amorphous In-Ga-Zn oxide (In:Ga:Zn = 2:1:2), O atom (bonded to 1 In, 1 Ga and 2 Zn; to 1 Ga and 2 Zn without the defect; 2.78 Å from the defect) at an O vacancy (charge +2; the missing O was bonded to 2 In, 1 Ga and 1 Zn; nearest metals Ga at 2.1 Å, Zn at 2.4 Å, In at 2.4 Å, In at 2.7 Å and Ga at 3.0 Å) | HSE06 on r2SCAN geometries (remark: such values missed their lab check; a learned potential made the glass; includes a lasting rearrangement of the glass) | nuclear quadrupole coupling constant C_Q of ¹⁷O 3.09 MHz
a-In-Zn-O (cation ratio In:Zn = 1:5), O atom (bonded to 2 In and 2 Zn; 3.26 Å from the defect) at an O vacancy (charge 0; the missing O was bonded to 1 In and 3 Zn; nearest metals Zn at 1.5 Å, Zn at 2.0 Å, Zn at 2.4 Å, In at 2.5 Å and Zn at 3.1 Å) | LAK on r2SCAN geometries (remark: such values missed their lab check; a learned potential made the glass) | nuclear quadrupole coupling constant C_Q of ¹⁷O -2.15 MHz
amorphous In-Ga-Zn-O (In:Ga:Zn = 4:2:3), O atom (bonded to 1 In and 2 Ga; 3.19 Å from the defect) at an O vacancy (charge 0; the missing O was bonded to 2 In and 1 Zn; nearest metals In at 1.8 Å, Zn at 2.0 Å, In at 2.1 Å, In at 3.5 Å and Ga at 3.5 Å) | LAK on r2SCAN geometries (remark: such values missed their lab check; a learned potential made the glass) | nuclear quadrupole coupling constant C_Q of ¹⁷O 4.79 MHz
a-Ga-Zn-O (cation ratio Ga:Zn = 1:5), O atom (bonded to 4 Zn; 3.08 Å from the defect) at an O vacancy (charge 0; the missing O was bonded to 1 Ga and 3 Zn; nearest metals Zn at 1.5 Å, Zn at 1.6 Å, Zn at 1.6 Å, Ga at 2.6 Å and Zn at 3.2 Å) | LAK on r2SCAN geometries (remark: such values missed their lab check; a learned potential made the glass) | nuclear quadrupole coupling constant C_Q of ¹⁷O -1.73 MHz
amorphous In-Ga-Zn-O (In:Ga:Zn = 3:1:2), O atom (bonded to 3 In and 1 Zn; 2.86 Å from the defect) at an O vacancy with one H 2.8 Å away (charge -1; as H on metal; the missing O was bonded to 1 In, 1 Ga and 2 Zn; the metals nearest to the vacant site are Ga at 1.5 Å, In at 1.8 Å, Zn at 2.7 Å, Zn at 2.9 Å and Zn at 3.0 Å) | r2SCAN (remark: such values missed their lab check; a learned potential made the glass; it may ionize in a larger cell; metals trap two of the electrons, and in HSE06 such forms are almost never as stable as charge +1) | nuclear quadrupole coupling constant C_Q of ¹⁷O 2.36 MHz | η$_{Q}$ 0.60
amorphous Ga-Zn oxide (Ga:Zn = 5:1), O atom (bonded to 2 Ga and 1 Zn; 3.70 Å from the defect) at interstitial H (charge +1; as a hydroxyl; nearest metals Ga at 2.4 Å, Ga at 2.5 Å, Ga at 2.9 Å, Ga at 3.1 Å and Zn at 3.3 Å) | HSE06 on r2SCAN geometries (remark: such values missed their lab check; a learned potential made the glass) | nuclear quadrupole coupling constant C_Q of ¹⁷O 4.98 MHz
a-In-Ga-O (cation ratio In:Ga = 1:2), O atom (bonded to 1 In and 2 Ga; 2.69 Å from the defect) at interstitial H (charge -1; as H on metal; nearest metals Ga at 1.5 Å, Ga at 1.9 Å, Ga at 2.8 Å, In at 3.0 Å and Ga at 3.1 Å) | HSE06 on r2SCAN geometries (remark: such values missed their lab check; a learned potential made the glass; usually not the lowest form at this charge) | nuclear quadrupole coupling constant C_Q of ¹⁷O 5.38 MHz
amorphous In-Ga-Zn-O (In:Ga:Zn = 4:1:1), O atom (bonded to 1 In and 2 Zn; 3.76 Å from the defect) at an O vacancy holding one H (charge +1; as H on metal; the missing O was bonded to 3 In and 1 Zn; nearest metals In at 2.2 Å, In at 2.3 Å, Zn at 2.5 Å, In at 2.6 Å and Ga at 3.3 Å) | HSE06 on r2SCAN geometries (remark: such values missed their lab check; a learned potential made the glass) | nuclear quadrupole coupling constant C_Q of ¹⁷O 4.91 MHz
amorphous In-Ga-Zn-O (In:Ga:Zn = 3:2:1), O atom (bonded to 3 In and 1 Ga; 3.52 Å from the defect) at an O vacancy (charge 0; the missing O was bonded to 3 In; nearest metals In at 1.9 Å, In at 1.9 Å, In at 2.5 Å, In at 3.0 Å and Ga at 3.4 Å) | HSE06 on r2SCAN geometries (remark: such values missed their lab check; a learned potential made the glass) | nuclear quadrupole coupling constant C_Q of ¹⁷O -2.45 MHz
a-In-Ga-O (cation ratio In:Ga = 1:1), O atom (bonded to 1 In and 2 Ga; 3.07 Å from the defect) at an O vacancy (charge +2; the missing O was bonded to 2 In and 1 Ga; nearest metals In at 1.9 Å, In at 2.3 Å, Ga at 2.6 Å, Ga at 3.1 Å and In at 3.2 Å) | LAK on r2SCAN geometries (remark: such values missed their lab check; a learned potential made the glass) | nuclear quadrupole coupling constant C_Q of ¹⁷O 5.56 MHz
a-In-Zn-O (cation ratio In:Zn = 2:1), O atom (bonded to 4 Zn at 1.91 to 1.99 Å), pristine, quenched model 4 | HSE06 on r2SCAN geometries (remark: such values missed their lab check; a learned potential made the glass) | nuclear quadrupole coupling constant C_Q of ¹⁷O -1.14 MHz
a-In-Ga-O (cation ratio In:Ga = 2:1), O atom (bonded to 2 In and 1 Ga; 3.67 Å from the defect) at an O vacancy (charge +2; the missing O was bonded to 4 In; nearest metals In at 2.2 Å, In at 2.3 Å, In at 2.3 Å, In at 2.5 Å and In at 3.6 Å) | LAK on r2SCAN geometries (remark: such values missed their lab check; a learned potential made the glass) | nuclear quadrupole coupling constant C_Q of ¹⁷O 3.36 MHz
amorphous In-Ga-Zn oxide (In:Ga:Zn = 1:2:1), O atom (bonded to 2 Ga and 1 Zn; 2.91 Å from the defect) at interstitial H (charge -1; as H on metal; nearest metals Ga at 1.6 Å, Zn at 2.2 Å, Zn at 2.6 Å, Ga at 3.1 Å and Ga at 3.2 Å) | HSE06 on r2SCAN geometries (remark: such values missed their lab check; a learned potential made the glass; usually not the lowest form at this charge; includes a lasting rearrangement of the glass) | nuclear quadrupole coupling constant C_Q of ¹⁷O 5.20 MHz
a-Ga-Zn-O (cation ratio Ga:Zn = 1:1), O atom (neighbours Ga at 1.84 Å (which has 4 O), Ga at 1.90 Å (4 O), Ga at 1.91 Å (4 O); 2.87 Å from the defect) at an O vacancy holding one H (charge +1; as H on metal; the missing O was bonded to 1 Ga and 2 Zn; nearest metals Zn at 1.6 Å, Zn at 1.9 Å, Ga at 2.8 Å, Ga at 3.2 Å and Ga at 3.4 Å) | r2SCAN (remark: such values missed their lab check; a learned potential made the glass; includes a lasting rearrangement of the glass) | nuclear quadrupole coupling constant C_Q of ¹⁷O 5.84 MHz | η$_{Q}$ 0.50
a-In-Zn-O (cation ratio In:Zn = 1:2), O atom (bonded to 1 In and 3 Zn; 2.58 Å from the defect) at an O vacancy (charge 0; the missing O was bonded to 4 Zn; nearest metals Zn at 1.4 Å, Zn at 1.6 Å, Zn at 1.7 Å, Zn at 2.3 Å and Zn at 3.1 Å) | LAK on r2SCAN geometries (remark: such values missed their lab check; a learned potential made the glass) | nuclear quadrupole coupling constant C_Q of ¹⁷O -3.74 MHz
amorphous Ga$_{2}$O$_{3}$ (a-Ga$_{2}$O$_{3}$), O atom (bonded to 3 Ga at 1.84 to 2.01 Å), pristine, quenched model 7 | r2SCAN (remark: such values missed their lab check; a learned potential made the glass) | nuclear quadrupole coupling constant C_Q of ¹⁷O 6.67 MHz | η$_{Q}$ 0.70